## ZnSnBr<sub>6</sub>, 2D form
PBEsol results
EA: 4.99 eV

## orthorhombic Li<sub>4</sub>AlTaO<sub>6</sub> (010) in Amm2, 10.3 Å thick film
PBEsol results
EA: 1.89 eV

## Li9Bi2Sb in Immm, (001) surface, 21.0 Å film
r2SCAN results
EA: 3.06 eV

## titanium(IV) oxide(B) in C2/m, (110) surface, 10.6 Å thick film
LDA results
EA: 4.80 eV
observed: TiO2 (phase not stated): electron affinity 4.8 eV (single crystal, (110) face, derived from measured work function minus bulk Fermi level depth, UPS and conductivity)

## MgZn4S5 in R3m, (11-20) surface, 5.7 Å film
LDA results
EA: 3.75 eV

## rhombohedral InCu<sub>3</sub>O<sub>2</sub> (0001) in R-3m, 6.5 Å thick film
LDA results
EA: 4.09 eV

## HfSSe, 2D form
PBEsol results
remark: doubtful
EA: 5.08 eV

## rhombohedral antimony tritelluride in R-3m, 2D form, 1L
PBE+D3(BJ) results
EA: 4.14 eV

## rhombohedral NaBiSSe (11-20) in R3m, 4.1 Å thick film
HSE06@PBE results
EA: 2.45 eV

## rhombohedral zinc germanium dinitride (11-20) in R3m, 9.7 Å thick film
HSE06+D3(BJ) results
EA: 4.87 eV

## Sc<sub>4</sub>Se<sub>3</sub>Te<sub>3</sub>, neutral V<sub>Se</sub> defect (6-fold site) in a sheet, 20-atom host supercell
PBE results
EA: 4.68 eV

## HfO2, (100) film, about 12 Å thick, with S for the outermost O
HSE06@PBE results
EA: 4.45 eV

## aluminium nitride (10-10), 5.4 Å thick film
PBEsol+D3(BJ) results
EA: 3.14 eV
observed: AlN (wurtzite, P63mc): electron affinity 1.9 eV (298 K)

## 2H-aluminum monophosphide (11-20), 5.8 Å thick film
PBEsol+D3(BJ) results
EA: 4.39 eV

## orthorhombic CrCS (100) in Pmn2<sub>1</sub>, 4.3 Å thick film
PBEsol results
remark: doubtful
EA: 4.98 eV

## rhombohedral antimony(III) selenide in R-3m, 2D form, number of layers: 2
HSE06+D3(BJ) results
remark: doubtful: the step to a band edge, which was taken from another method's bands, may not hold here
EA: 4.83 eV
observed: Sb2Se3 (Pnma): electron affinity 4.15 eV

## orthorhombic Cd<sub>2</sub>Hg<sub>3</sub>SeTe<sub>4</sub> (100) in Imm2, 4.6 Å thick film
PBEsol results
EA: 3.73 eV

## hexagonal CaFI (11-20) in P6<sub>3</sub>/mmc, 5.5 Å thick film
PBE results
EA: 2.05 eV

## tetragonal SnSiO<sub>4</sub> (100) in P-42<sub>1</sub>m, 4.5 Å thick film
PBE results
EA: 5.40 eV

## β-potassium bismuth disulfide (11-20), 4.2 Å thick film
r2SCAN results
EA: 1.93 eV

## Zn2Ti3O8 in R-3m, (0001) surface, 9.4 Å film
LDA results
EA: 4.72 eV

## WSSe in P-3m1, sheet, 1 layer
PBE+D3(BJ) results
remark: doubtful
EA: 3.24 eV

## rhombohedral Y<sub>4</sub>CdAs<sub>4</sub>S (11-20) in R3m, 9.0 Å thick film
PBE results
EA: 3.31 eV

## YAlO3 in R-3c, (11-20) surface, 7.9 Å film
PBEsol results
EA: 2.51 eV